Computed values

Task: estimate the r²SCAN+rVV10 result for (C4H8N10)Cl2·2H2O (P-1).
Answer: mean on-site interatomic force constant (IFC) for C 901 N/m, mean on-site interatomic force constant (IFC) for H 240 N/m, mean on-site interatomic force constant (IFC) for O 546 N/m, mean on-site interatomic force constant (IFC) for N 736 N/m and mean on-site interatomic force constant (IFC) for Cl 46 N/m